Calculated properties

In4FeRu3Ga4 (Imm2) was studied in PET-OMat-S (machine-learned potential) (remark: doubtful: the cell and its end members may not have kept one structure), where its mixing energy relative to InRuGa and InFeGa in the Cmcm structure equals 14.35 meV per atom.